Simulation summary

With HSE06-D3(BJ)//r2SCAN+rVV10 with a CCSD(T) cluster correction, we obtain for the etch step (*O)3Si(CH3) + HF(g) + H2O(g) → (*O)2SiF(CH3) + *OH + H2O(g) (HF breaking the Si-O back bond, with H2O as the proton's relay) on a-SiO₂ surface at a coverage of 4.1 Si-CH₃ nm⁻² (at the Si that starts bonded to O at 1.62, O at 1.64, O at 1.67 and C at 1.85 Å, whose 1.62 Å bond breaks, 1.45 nm² cell) (remark: r2SCAN+rVV10 missed its lab check on barriers; may include the release of crowding strain; one patch of a glass that a learned potential made; one site of one small amorphous model) a reaction barrier measured from the adsorbed initial state of 1.13 eV, a transition-state energy minus the sum of the isolated reactant energies of 0.16 eV and a backward barrier from the surface-bound products of 0.69 eV.

Calculations on the Cl_O defect in a-Ga-Zn-O (Ga/Zn = 5/1) (at an O site originally bonded to Ga at 1.90 Å, Ga at 1.92 Å, Zn at 2.01 Å, Zn at 2.12 Å) with HSE06 (relaxed in HSE06) (remark: a learned potential made the glass; not checked against measurements; one site in one model) yield a (-/+) defect level below the bottom of the conduction band of -0.12 eV.

Calculations on gaseous P(NMe2)2 (name: bis(dimethylamido)phosphorus) with PBE0-D3(BJ)//ωB97X-D3(BJ) (remark: not checked against measurements) yield a vertical ionization potential of 6.13 eV, an adiabatic ionization potential of 5.55 eV, an adiabatic electron affinity (AEA) of 0.50 eV and a negative-ion vertical detachment energy of 0.93 eV.

With rev-vdW-DF2, we obtain for the surface reaction CH₃CHCHCH₂_ads → CH₂CHCHCH₂_ads + H_ads on single-crystal Ir(211) (remark: this method missed its lab check) an Ea from the adsorbed reactant of 0.38 eV.

With DFT-LDA, we obtain for Hf₀.₅Zr₀.₅O₂:(Gd,Nb) in the polar Pca2₁ phase, on 12.5% and 12.5% of cation sites respectively (stress-free, one quasi-random Hf12Zr12Gd4Nb4O64 cell) (remark: not checked against measurements; 4f levels left out) a computed E_gap (counting any defect levels) of 3.05 eV.

With DFT (PBEsol), we obtain for P21/c ZrO₂ co-doped with 6.25% Y and 6.25% Gd on the cation sublattice, charge-compensated by vacancies on 3.12% of O sites (stress-free, one quasi-random Zr28Y2Gd2O62 cell) (remark: not checked against measurements) a smallest pseudocubic lattice constant of 5.176 angstrom, an intermediate axis length of the pseudocubic unit cell of 5.228 angstrom and a longest edge of the pseudocubic cell of 5.327 angstrom.

Calculations on the gas-phase reaction Hf(MeCp)2Me(OMe) + H2O → Hf(MeCp)2(OH)(OMe) + CH4 with CCSD(T)//PBE0-D3(BJ) (remark: not checked against measurements) yield a ΔH_298K for the reaction of -146.7 kJ mol⁻¹.

With CCSD(T)//ωB97X-D3(BJ), we obtain for the dissociation of gaseous NSi₂H₆ into SiH₃N and SiH₃ (parent molecule: disilylaminyl radical) (remark: not checked against measurements) a bond dissociation energy at 0 K of 4.01 eV.